| Compound | Symmetry | System | Theory | Remark | Result |
|---|---|---|---|---|---|
| Mn3AlB4 | Pmmm | +2% biaxial strain in the (001) plane, other dimensions held | PBEsol | - | average distance from each atom to its closest neighbor 1.966 Å; d_min(B–first shell) 1.734 Å; largest B–ligand distance in the first coordination shell 1.746 Å |
| Hf₃Zr₂CrN₆ | P2/m, no. 10 | +2% uniaxial strain along [100] | PBEsol | doubtful | density of states within about 0.4 eV of the Fermi energy 0.343 states/eV per atom; maximum atom-resolved spin moment 2.075 μB; E_strained − E_unstrained -23.41 meV/atom |